Calculations on CdHg2S3TeZn (Cm) with rMS-RPBEl (remark: doubtful: it includes the strain energy of another functional's geometry) yield an energy of mixing ΔE_mix (reference states: CdHg2ZnTe4 and CdHg2ZnS4, both in space group Cm) of 57.65 meV atom⁻¹.